{"formula": "Ga2SSe2", "sg": "P3m1", "case": "at 3 GPa", "xc": "LDA+SOC", "density of states within about 0.2 eV of the Fermi level [states/eV per atom]": 0.307}
{"formula": "TiNiSi4", "sg": "Amm2", "case": "under 8 GPa pressure", "xc": "DFT (PBE)", "density of states within about 0.2 eV of the Fermi level [states/eV per atom]": 0.557}